Compound & Space group & Case & Method & Calculated minimum direct energy gap [eV] \\
\hline
InGa$_{2}$N$_{3}$ & P3m1, no. 156 & (0001) plane strained biaxially by +3% & DFT (PBEsol) & 0.378 \\